Computed values

Compound	Space group	System	expt.	Method	Remark	Result
Ca2Cs4Cl4IBr3	Amm2	[010] axis strained uniaxially by +1%	-	DFT-PBEsol	-	calculated bandgap energy 4.4 eV
intermetallic Ti2FePd9	P4/mmm	-	-	hybrid DFT (HSE06)	-	electronic DOS in a window of about ±0.4 eV centered on the Fermi energy 0.220 states/eV per atom; spin polarization near the Fermi level 1.09 %; largest local magnetic moment (spin contribution) 3.943 μB
Hg2WMoN4 (mercury tungsten molybdenum nitride)	P-6m2	-	-	AM05	-	atomic volume 12 Å^3/atom
intermetallic Ti4TaAl5	P4/mmm	+0.8% (001) biaxial strain	-	SCAN+rVV10	-	electronic DOS in a window of about ±0.2 eV centered on the Fermi energy 0.709 states/eV per atom
AuCuBr6	R-3	-	-	SevenNet-l3i5 (machine-learned potential)	-	E_f -0.2 eV per atom
BeCd7S7Se	R3m	-	-	SevenNet-l3i5 (machine-learned potential)	-	arithmetic mean of the Voigt and Reuss shear moduli 14.38 GPa; Young's modulus E in the Hill approximation 39.56 GPa; c11 71.49 GPa; c12 43.19 GPa; c13 38.81 GPa; c33 96.15 GPa
RbNbP2O8	C2/m	-	-	r²SCAN0	-	calculated bandgap energy 5.4 eV
Al3GaP3Sb	R3m	-	-	DFT-PBEsol	-	hole eff. mass (directional harmonic avg.) 0.254 m_e; arithmetic mean of the Voigt and Reuss shear moduli 41.21 GPa; Young's modulus E in the Hill approximation 104.6 GPa; c11 137.2 GPa; c12 47.60 GPa
CsAl5S8	C2/m	-	-	DFT (r2SCAN)	-	hole eff. mass (directional harmonic avg.) 0.673 m_e
zinc-blende MgSe	F-43m	-	-	DFT (r2SCAN)	-	atomic volume 26 Å^3/atom
intermetallic MnAl	Pm-3m	+1% equibiaxial strain in (110), other strain components zero	-	PBEsol+DMFT	-	max. long-lived d moment (PM state) 2.546 μB; max. d-shell μ_inst 2.951 μB
intermetallic MnCr6Al6	Immm	-	-	WC	doubtful	spin polarization near the Fermi level 8.99 %
Mg2Y3Sn	P-3m1	+1.2% biaxial strain in the (0001) plane	-	DFT (r2SCAN)	-	lattice strain Δd/d0 of the (0001) planes -0.326 %
intermetallic Hf3VFe4	P4/mmm	-	-	DFT-PBEsol	-	electronic DOS in a window of about ±0.2 eV centered on the Fermi energy 0.701 states/eV per atom; spin polarization near the Fermi level 50.27 %; largest local magnetic moment (spin contribution) 0.702 μB; magnetocrystalline anisotropy energy (positive for an easy axis) 0.010 meV atom⁻¹; uniaxial magnetocrystalline anisotropy constant Ku (positive for easy axis) 0.113 MJ/m³; mL (most magnetic element) 0.009 μB
H8Mn3P2O12	P21/c	-	-	PBEsol+U	not the ground state	largest local magnetic moment (spin contribution) 4.667 μB
VW4Ge3 (vanadium tungsten germanide)	I4/mcm	+1.5% (001) biaxial strain	-	SevenNet-0 (machine-learned potential)	-	atomic volume 15 Å^3/atom
LiAuBr2 (lithium gold bromide)	R-3m	-	-	DFT (r2SCAN)	-	E_f -1.0 eV per atom
Pt2NiSi3 (platinum nickel silicide)	R3m	-	-	PET-OMat-S (machine-learned potential)	-	c44 35.57 GPa; Hill-averaged Poisson ratio 0.432; longitudinal wave speed cL in a polycrystal 4.369 km s⁻¹; transverse acoustic velocity vT in polycrystalline form 1.510 km s⁻¹; Debye temperature from elastic constants 204.4 K
CdPbP2	P-4m2	-	-	DFT (r2SCAN)	-	E_f 0.0 eV per atom
Pd6SbTe2	I4mm	+1% (001) biaxial strain	-	DFT (r2SCAN)	-	lattice strain Δd/d0 of the (001) planes -1.231 %
W2Mo2CrN5 (tungsten molybdenum chromium nitride)	P3m1	[0001] axis strained uniaxially by -0.75%	-	PET-OMat-S (machine-learned potential)	-	atomic volume 10 Å^3/atom
C3H6N10O3	P1	at 6 GPa	-	r²SCAN+D3(BJ)	doubtful	maximum first-shell O–neighbour separation r_max 1.265 angstrom
pyrite PdSe2	-	at 4 GPa	-	WC	-	electronic DOS in a window of about ±0.4 eV centered on the Fermi energy 0.556 states/eV per atom
Cs2Hg2Br2I3Cl	Pm	+1.6% uniaxial strain along [001]	-	GW (G0W0@HSE06)	doubtful: the cell may not be fully relaxed	calculated minimum direct band gap 4.378 eV
SrMg2Pt4Si4	I-42m	at 5 GPa	-	DFT (LDA)	-	electronic DOS in a window of about ±0.4 eV centered on the Fermi energy 0.279 states/eV per atom
CSe2	Pnma	-	-	r²SCAN+D4+SOC	doubtful: it includes the strain energy of another functional's geometry	E_f 0.7 eV per atom
rhombohedral Se	R-3	at 4.5 GPa	Se (trigonal, P3121) at ambient pressure: hole mass 1.4 m_e (density-of-states)	HSE06+D3	doubtful	hole eff. mass (directional harmonic avg.) 1.423 m_e
ZrNbSn2Se8	Pm	-	-	rev-vdW-DF2	-	E_f -0.7 eV per atom
LaPdCuGa	R3m	-	-	hybrid DFT (HSE06)	-	atomic volume 21 Å^3/atom
Pb2Hf2ZrO8 (lead hafnium zirconium oxide)	C2/m	-	-	WC	-	hole eff. mass (directional harmonic avg.) 0.754 m_e
Cu7Cd	Fm-3m	at 20 GPa	-	optB88-vdW	-	electronic DOS in a window of about ±0.2 eV centered on the Fermi energy 0.290 states/eV per atom
intermetallic TaCo3	I4/mmm	keeping the TaIr3 lattice	-	HSEsol	doubtful: the cell isn't fully relaxed	electronic DOS in a window of about ±0.2 eV centered on the Fermi energy 0.479 states/eV per atom; spin polarization near the Fermi level 13.68 %; largest local magnetic moment (spin contribution) 1.875 μB